formula; symmetry; system; theory; remark; calculated E_gap [eV]
Sn2CdMgSe4; Cmmm; [001] axis strained uniaxially by +0.8%; DFT-PBE; -; 0.00
InSbSeTe2; R3m; -; hybrid DFT (HSE06); doubtful: the step to a band edge, which was taken from another method's bands, may not hold here; 0.27